First-principles data

| Formula | Space group | Method | K0 [GPa] |
|---|---|---|---|
| tetragonal Mo-Rh-Pt compound MoRhPt | I4mm | PET-OMAD-S (machine-learned potential) | 262 |
| Zr2InAl | P4/mmm | hybrid DFT (HSE06) | 103 |
| monoclinic Sr6SeTe5 | C2/m | PET-OMAD-S (machine-learned potential) | 35 |
| Na2Mg2SbBi | P4mm | PET-OMat-S (machine-learned potential) | 25 |
| rhombohedral SrMg2P2O8 | R-3 | SevenNet-0 (machine-learned potential) | 66 |
| cubic Sc-Ag-Pd-In compound ScAgPdIn | F-43m | hybrid DFT (HSE06) | 108 |
| cubic Hf-Ni-Ir compound Hf2NiIr | Fm-3m | DFT-PBEsol | 195 |
| monoclinic Co-Pd-Ni compound Co3PdNi8 | C2/m | EAM (force field) | 177 |